GGA-PBEsol predicts that the point defect As(Nb) in A15 triniobium aluminide (Pm3̄n) (sublattice concentration 1/24) has a substitutional energy of -0.6 eV. PBEsol0 gives Na₂ThF₆ (P3̄1m) a calculated largest energy gap near the Fermi level of 9.703 eV and a calculated gap between the highest occupied and lowest unoccupied levels of 9.703 eV. HSE predicts that Ba₃Pd₇In₂ (100) (C2/m) (slab thickness = 9.4 Å) has a calculated band gap E_g of 0.0 eV. r2SCAN+D3(BJ)-ATM gives the point defect Cuᵢ⁰ in Ag₇Cu₂ (R3̄) (36 atoms per supercell) (remark: doubtful) an electronic density of states near the Fermi level (within about 0.4 eV) of 0.234 states/eV per atom. PET-OMat-S (machine-learned potential) predicts that LaYIrGa (010) (Amm2) (slab thickness = 8.3 Å) has a surface energy per unit area of 0.7 J m⁻². DFT-LDA gives Ag₄Al₃ (112̄0) (R3m) (slab thickness = 5.8 Å) (remark: doubtful: it includes the strain energy of another functional's geometry) a surface energy per unit area of 1.3 J m⁻². r2SCAN+D3(BJ) gives the point defect P(S) (site 2 of 5) in Sn₃Ge₂S₅Se₅ (P1) (sublattice concentration 1/10) a unit-cell edge length a of 3.658 Å, a cell parameter along the b axis of 8.748 Å, a unit-cell parameter c of 11.37 Å, an average of the 3 shortest interatomic distances from the doping site of 2.536 Å and a change in cell volume per atom of -0.659 %. GGA-PBEsol predicts that a neutral La-on-Rh antisite in LaRhSiN (P4/nmm) (32-atom cell) has an electronic density of states near the Fermi level (within about 0.4 eV) of 0.358 states/eV per atom.